DFT results

PET-OMAD-S (machine-learned potential) gives Ca3NSb in Pm-3m (-1.6% strain applied along the [001] axis) an energy relative to the unstrained structure of 2.295 meV/atom and a uniaxial stress σ (positive in tension) of -2.106 GPa.
In the lab, Pt (Fm-3m) shows an electron–phonon coupling constant of 0.6 (empirical, from tunnelling, Tc and specific heat). PBEsol predicts that Pt has an electron-phonon mass enhancement parameter λ of 0.544 and an electronic mean free path at room temperature of 5.826 nm.